{"compound": "monoclinic Al₃InP₂Sb₂(010) surface", "space_group": "#8", "system": "8.4 Å thick layer", "method": "HSEsol", "E_vac − E_CBM [eV]": 3.95}
{"compound": "rhombohedral BiSbTe₃", "space_group": "#160", "system": "sheet, 2 layers thick", "method": "DFT-LDA", "E_vac − E_CBM [eV]": 4.67}
{"compound": "chalcopyrite AgGaS₂(110) surface", "space_group": "#122", "system": "10.2 Å thick layer", "method": "GGA-PBE", "E_vac − E_CBM [eV]": 4.38}
{"compound": "orthorhombic In₂NAs(100) surface", "space_group": "#31", "system": "3.9 Å thick layer", "method": "GGA-PBEsol", "E_vac − E_CBM [eV]": 3.31}
{"compound": "trigonal MoSSe", "space_group": "#164", "system": "sheet, thickness 1 layer", "method": "PBE+D3(BJ)", "remark": "doubtful", "E_vac − E_CBM [eV]": 4.35}
{"compound": "TeI", "system": "sheet", "method": "HSE03", "E_vac − E_CBM [eV]": 4.51}
{"compound": "3R-MoS2", "space_group": "R3m", "system": "sheet, 2 layers", "method": "DFT-LDA", "remark": "doubtful", "E_vac − E_CBM [eV]": 4.42, "measured": "MoS2 (P63/mmc): electron affinity 4 eV"}
{"compound": "monoclinic SnSi₂Ge₃(010) surface", "space_group": "#8", "system": "8.1 Å slab, dangling bonds saturated with H", "method": "HSE", "E_vac − E_CBM [eV]": 3.13}
{"compound": "rhombohedral Si₂CGe(112̄0) surface", "space_group": "#160", "system": "3.5 Å thick layer", "method": "revPBE", "E_vac − E_CBM [eV]": 4.06}
{"compound": "ZnSe", "system": "(11-20) film, ca. 8 Å thick, outermost selenium exchanged for sulfur", "method": "HSE", "E_vac − E_CBM [eV]": 3.46}
{"compound": "GaTe", "system": "sheet", "method": "GGA-PBEsol", "E_vac − E_CBM [eV]": 3.81}
{"compound": "monoclinic In₅P₂AsSb₂(010) surface", "space_group": "#8", "system": "4.4 Å thick layer", "method": "r²SCAN", "E_vac − E_CBM [eV]": 3.53}